{"compound": "hexagonal ruthenium (Ru)", "space_group": "P6₃/mmc, #194", "system": "complex of two manganese atoms replacing two ruthenium atoms, 96-site supercell, pair separation 4.69 Å, ideal site separation 4.69 Å, 2 common host neighbors, antiparallel spins", "method": "r²SCAN", "remark": "the functionals find different magnetic states; this functional magnetizes the host in some of these cells, perhaps spuriously", "magnetic moment of Mn (the lower of its 2 distinct values) [μB]": 3.21, "magnetic moment of Mn (the higher of its 2 distinct values) [μB]": 3.23}